{"compound": "TiS3", "space_group": "P21/m", "system": "N in an interstitial position", "method": "the study of a defect (r2SCAN+rVV10, against HSE06's band edges)", "formation energy of the defect with the Fermi level at mid-gap, under growth conditions that favour it [eV]": 3.36, "interstitial formation energy at mid-gap (elemental reference) [eV]": 2.33}
{"compound": "Cu2InGaTe2Se2", "space_group": "C2", "system": "Se self-interstitial", "method": "the study of a defect (r2SCAN+rVV10, against HSE06's band edges)", "formation energy of the defect with the Fermi level at mid-gap, under growth conditions that favour it [eV]": 1.81, "interstitial formation energy at mid-gap (elemental reference) [eV]": 1.40}
{"compound": "Cu2Nb8O21", "space_group": "C2/m", "system": "Cl in an interstitial position", "method": "the study of a defect (r2SCAN, against HSE06's band edges, with one trapped carrier's self-interaction removed)", "formation energy of the defect with the Fermi level at mid-gap, under growth conditions that favour it [eV]": 3.76, "interstitial formation energy at mid-gap (elemental reference) [eV]": 2.56}
{"compound": "wurtzite ZnSe", "space_group": "P63mc", "system": "P on Se's site", "method": "the study of a defect (r2SCAN, against HSE06's band edges)", "formation energy of the defect with the Fermi level at mid-gap, under growth conditions that favour it [eV]": 0.40}
{"compound": "monoclinic LaTaO4", "system": "Cu in an interstitial position", "method": "the study of a defect (r2SCAN, against HSE06's band edges)", "formation energy of the defect with the Fermi level at mid-gap, under growth conditions that favour it [eV]": 1.47, "interstitial formation energy at mid-gap (elemental reference) [eV]": 1.47}
{"compound": "vysotskite (PdS)", "space_group": "P42/m", "system": "interstitial Na", "method": "the study of a defect (r2SCAN, against HSE06's band edges)", "formation energy of the defect with the Fermi level at mid-gap, under growth conditions that favour it [eV]": 1.51, "interstitial formation energy at mid-gap (elemental reference) [eV]": -0.12}
{"compound": "Cd2OS", "space_group": "I-42d", "system": "missing Cd atom", "method": "the study of a defect (r2SCAN, against HSE06's band edges)", "formation energy of the defect with the Fermi level at mid-gap, under growth conditions that favour it [eV]": 1.96}
{"compound": "Cu2In2SeS3", "space_group": "C2", "system": "Mg in an interstitial position", "method": "the study of a defect (r2SCAN, against HSE06's band edges)", "formation energy of the defect with the Fermi level at mid-gap, under growth conditions that favour it [eV]": 2.19, "interstitial formation energy at mid-gap (elemental reference) [eV]": -0.13}
{"compound": "Zn3TeS2", "space_group": "Cc", "system": "substitutional Fe on the Zn site", "method": "the study of a defect (r2SCAN, against HSE06's band edges)", "formation energy of the defect with the Fermi level at mid-gap, under growth conditions that favour it [eV]": 0.23}
{"compound": "NaB3", "space_group": "P4/mbm", "system": "Si on B's site", "method": "the study of a defect (r2SCAN, against HSE06's band edges)", "formation energy of the defect with the Fermi level at mid-gap, under growth conditions that favour it [eV]": 1.85, "E_form (lowest-energy defect site, midgap E_F, growth conditions favouring the defect) [eV]": 1.85}
{"compound": "CdInPSe", "space_group": "R3m", "system": "substitutional Cr on the In site", "method": "the study of a defect (r2SCAN+rVV10, against HSE06's band edges)", "formation energy of the defect with the Fermi level at mid-gap, under growth conditions that favour it [eV]": 1.77}
{"compound": "CdZnGe2P4", "space_group": "I-4", "system": "interstitial Br", "method": "the study of a defect (r2SCAN, against HSE06's band edges)", "formation energy of the defect with the Fermi level at mid-gap, under growth conditions that favour it [eV]": 3.92, "interstitial formation energy at mid-gap (elemental reference) [eV]": 2.62}